capacitor at V = 0 (film: wurtzite Al₀.₆₇Sc₀.₃₃N (0001), both electrodes: TiN (111) with Ti termination), 8 cation planes thick, ordered alloy with zigzag chains of the rarer cation, rock-salt TiN strained to fit the film, abrupt single-domain model, polarized from bottom to top, with one N vacancy in the outermost layer at the bottom interface, one per 55 Å², neutral cell, planes counted from the interface that the polarization points away from
functional: r2SCAN+rVV10
remark: not checked against measurements; the electrode is strained by up to 5.6%
average Bader charge of the cations in cation plane 1: 1.81 e
average Bader charge of the cations in cation plane 2: 2.22 e
average Bader charge of the cations in cation plane 3: 2.23 e
average Bader charge of the cations in cation plane 4: 2.23 e
average Bader charge of the cations in cation plane 5: 2.23 e
average Bader charge of the cations in cation plane 6: 2.23 e

vacancy-compensated La-doped HfO₂ (monoclinic, P21/c) with 6.25% La on cation sites and 1.56% vacancies on O sites, epitaxially strained to the (001) plane of the polar phase at -1% biaxial strain, in its own lowest-energy orientation, single Hf₃₀La₂O₆₃ SQS
functional: HSE06 on r2SCAN+rVV10 geometries
remark: not checked against measurements
E_HOMO − E_HOMO(polar Pca2_1 film), anion-aligned: -0.03 eV
conduction band minimum relative to that of the polar Pca21 film (aligned at the anions): 0.08 eV

a-SiO₂/a-InGaZnO₄ stack, added O atom (bonded to 1 O at 1.43 Å and 1 Si at 1.65 Å with an angle of 107°; 1.6 Å into the amorphous SiO2 from the interface) at interstitial O (charge 0; 1.6 Å into the amorphous SiO2 from the interface) in a stack
functional: HSE06 ΔSCF
remark: atoms' shifts narrowly missed their lab check; one small model of the interface; includes this model's interface dipole
core-level shift (CLS) of O 1s from its mean binding energy inside the pristine (defect-free) amorphous InGaZnO₄: 2.86 eV

α-gallium nitride, defect pair of Fe on the Ga site and Mg on the Ga site, charge 0, spin 2, about Cs symmetry, nucleus: Ga with 4 N at 1.94 to 1.97 Å, 3.2 Å from the atom with the most spin, mean of 2 alike
functional: PBEsol on HSE06 geometries
⁶⁹Ga quadrupole coupling constant: 8.25 MHz
site spin magnetisation (Voronoi-cell integration): 0.012 electrons

NiSi (Pnma), P on Si's site near Si on Ni's site
functional: LAK + defect scattering theory
remark: not checked against measurements
direction-averaged residual resistivity per atomic percent in the dilute limit: 25.6 μΩ cm per at.%

W substituting for Ru at the RuAl(110)/N-terminated TiN(111) coincidence interface, one solute atom per 1.64 nm², with TiN strained 1.7% and -1.2% to fit a 13:21 surface-cell match at 11.3° rotation
functional: r2SCAN meta-GGA
remark: not checked against measurements; an idealized interface, with no sites tried inside the TiN
min E_seg vs. substitutional solute in bulk RuAl (E_seg < 0: segregation favored): -1.21 eV

cubic yttrium oxide, Zr on the Y site, Y site type: 6 × O at mean 2.28 Å, spin polarization 1 μB at q = 0 and 0 μB at q = -1, metastable minimum used for q = -1
functional: r2SCAN meta-GGA
ΔQ (0/-1): 2.56 amu^½ Å
largest atom displacement on changing charge state, 0/-1: 0.12 angstrom

amorphous LaAlO₃ network, reaction Al-O + H2 → Al-H + H-O of one molecule with one Al-O bond, single site picked for low TS energy, d(Al–O) = 1.76 Å, attacked Al coordination 4 O, leaving O coordination 1 Al + 3 La, angles to the bond at that O = 84°, 123°, 131°
functional: r2SCAN on r2SCAN+rVV10 geometries
remark: not checked against measurements; a learned potential made the glass; other bonds change too; the search is unsure in glasses with a metal
insertion energy of the intact molecule from the gas phase to a site beside the bond in the empty glass: 0.27 eV